{"formula": "rutile TiO₂", "sg": "P4₂/mnm, no. 136", "case": "Os at the Ti position (Os_Ti), charge 0, spin 1, about D2h symmetry, nucleus: Ti with 6 O at 1.91 to 2.00 Å, 3.59 Å from the atom with the most spin, mean of 4 alike", "xc": "HSE06", "remark": "hardly checked against measurements for such a metal", "A_iso(⁴⁷Ti) [MHz]": -0.52, "⁴⁷Ti anisotropic hyperfine coupling b (A∥ = a + 2b) [MHz]": -0.30}